When Ag12Zn3Ga (space group P4/mmm, no. 123) is calculated with GAM, the D(E) averaged from about 0.4 eV below to about 0.4 eV above EF is 0.285 states/eV per atom.
We ran DFT (PBEsol) on substitutional Au on the Cu site (AuCu) (site 1 of 3) in Ca2Cu4Ga3Si (space group P-4m2, no. 115) (25% Au) (remark: doubtful) and found that its D(E) averaged from about 0.4 eV below to about 0.4 eV above EF is 0.401 states/eV per atom.